{"formula": "rhombohedral Hf2CN", "sg": "R-3m", "case": "v_Hf (q = 0), 28-site supercell, all Δμ = 0 relative to the elemental phases", "xc": "PBEsol", "E_f [eV]": 5.6}
{"formula": "ScTaO4", "sg": "Cmc21", "xc": "LDA", "remark": "doubtful: it includes the strain energy of another functional's geometry", "heat of formation [eV atom⁻¹]": -3.4}
{"formula": "(110) orthorhombic ordered Hf0.5Ti0.5GeSi surface", "sg": "F222", "case": "film 6.5 angstroms in thickness", "xc": "PBEsol", "DOS near EF (about ±0.2 eV) [states/eV per atom]": 0.474}
{"formula": "hexagonal ScOs2 intermetallic", "sg": "P63/mmc", "case": "Hf_Sc, site fraction 1/12", "xc": "optB86b-vdW", "remark": "doubtful: it includes the strain energy of another functional's geometry", "ΔE_sub [eV]": 0.0}
{"formula": "trigonal AuPdSn2 intermetallic", "sg": "P-3m1", "case": "(11-20) slab, film 8.4 angstroms in thickness", "xc": "WC", "DOS near EF (about ±0.2 eV) [states/eV per atom]": 0.549}
{"formula": "rhombohedral Zr6CN3", "sg": "R3", "xc": "PBE", "length of lattice vector a [Å]": 5.683, "length of lattice vector c [Å]": 15.83}
{"formula": "tetragonal SrAl4 intermetallic", "sg": "I4/mmm", "case": "N_i (q = 0), supercell size: 25 atoms", "xc": "WC", "DOS near EF (about ±0.4 eV) [states/eV per atom]": 0.267}
{"formula": "Ge5Si", "sg": "P63mc", "case": "neutral Ge vacancy (site 5 of 5), 48-atom cell, Ge-rich", "xc": "PBEsol", "remark": "doubtful: it includes the strain energy of another functional's geometry", "E_f [eV]": 2.5}
{"formula": "sphalerite-type CdSe", "xc": "PBE+D3(BJ)", "remark": "doubtful: it includes the strain energy of another functional's geometry", "heat of formation [eV atom⁻¹]": -0.5, "measured": "CdSe (α, P63mc): formation enthalpy = -147.7 kJ/mol (298.15 K, second-law evaluation, Knudsen effusion vapour pressure)"}
{"formula": "indium nitride (InN)", "case": "(10-10) film, approximately 12 Å thick, with Ga on the outermost In sites", "xc": "PBEsol", "ionisation energy [eV]": 5.5}
{"formula": "WO2F2", "sg": "Cmcm", "case": "sheet, 1 layer", "xc": "rev-vdW-DF2", "heat of formation [eV atom⁻¹]": -2.5}
{"formula": "rhombohedral ordered Sn0.375Ge0.625", "sg": "R3m", "xc": "PBEsol", "DOS near EF (about ±0.4 eV) [states/eV per atom]": 0.095}
{"formula": "tetragonal lead tin selenide (PbSn4Se5)", "sg": "I4/mmm", "case": "(110) slab, film 6.0 angstroms in thickness", "xc": "PBEsol", "computed band-gap energy [eV]": 0.6}
{"formula": "monoclinic ZrPtS2Te2", "sg": "Pm", "xc": "PBE", "DOS near EF (about ±0.2 eV) [states/eV per atom]": 0.186}
{"formula": "hcp Rh", "xc": "PBEsol", "length of lattice vector a [Å]": 2.696, "length of lattice vector c [Å]": 4.344, "crystal density [g/cm3]": 12.50, "mean nearest-neighbour distance [Å]": 2.672, "shortest nearest-neighbor distance [Å]": 2.672, "measured": "Rh (Fm-3m): density = 12.41 g/cm³ (at STP)"}
{"formula": "rhombohedral Ca3As2O8", "sg": "R-3m", "xc": "PBEsol", "remark": "doubtful", "orientationally averaged effective hole mass (harmonic average) [m_0]": 2.187}
{"formula": "(010) monoclinic PtNiGeSi surface", "sg": "P21/m", "case": "film 7.2 angstroms in thickness", "xc": "PBEsol", "computed band-gap energy [eV]": 0.0}
{"formula": "rhombohedral CdSiH6", "sg": "R-3", "case": "v_Cd (q = 0), supercell size: 32 atoms", "xc": "PBE", "mean outward displacement of first-shell atoms from the defect site [Å]": 0.083, "largest host-atom relaxation distance [Å]": 0.111}
{"formula": "B2 FeCo", "sg": "Pm-3m", "case": "(110) surface, 5.9 Å film", "xc": "PET-OMat-S (machine-learned potential)", "γ_surf [J/m^2]": 2.3}
{"formula": "WAlN2", "sg": "P3m1", "case": "(11-20) surface, 8.9 Å film", "xc": "PBE", "DOS near EF (about ±0.2 eV) [states/eV per atom]": 0.278}
{"formula": "tetragonal indium aluminum antimonide (In2AlSb3)", "sg": "I-4m2", "case": "(100) slab, film 9.1 angstroms in thickness", "xc": "r2SCAN", "EA [eV]": 3.9}
{"formula": "Al", "case": "Al_i (q = 0), 27-site supercell, all Δμ = 0 relative to the elemental phases", "xc": "r2SCAN", "remark": "doubtful: it includes the strain energy of another functional's geometry", "E_f [eV]": 4.0}
{"formula": "orthorhombic tungsten ruthenium oxide (WRuO4)", "sg": "Cmmm", "xc": "PET-OMAD-S (machine-learned potential)", "average volume per atom [A^3/atom]": 11}
{"formula": "trigonal titanium tin oxide (TiSn3O8)", "sg": "P3m1", "xc": "r2SCAN", "remark": "doubtful", "orientationally averaged effective hole mass (harmonic average) [m_0]": 4.212}